DFT (PBE) gives Sr2PbSnO6 in C2/m (+1.5% (001) biaxial strain) a mean atomic volume of 14.8 Å^3/atom.
GFN1-xTB (tight binding) gives fluorite TiO2 in Fm-3m a total-energy difference E − E_C2/m of 375.1 meV per atom.
PET-OMat-S (machine-learned potential) predicts that MoCrB8 in C2/m has a lowest q = 0 optical phonon frequency ν_opt (minus sign if imaginary) of 228.5 cm⁻¹.
MS2 predicts that Na2Ti2Sb2O in I4/mmm has a magnetic moment per atom of 0.15 μB/atom.
DFT (PBE) predicts that Pt3PdGeSi3 in Pm (-1% (100) biaxial strain) has a longest Ge–X distance (X = first-shell neighbor) of 2.930 Å and a relative change in the (100) interplanar spacing of 1.047 %.
LAK gives HfPtSi in F-43m an E_form of -1.08 eV per atom.
RPBE predicts that Ba3Mn2O8 in R-3m (+1.5% uniaxial strain along [0001]) has a largest single-site spin moment (m_max) of 1.586 μ_B.
DFT-LDA gives 3R-TaS2 in R3m a near-Fermi-level density of states (DOS, window half-width ≈ 0.2 eV) of 0.730 states/eV per atom and an average Fermi velocity of 2.867 10⁵ m/s.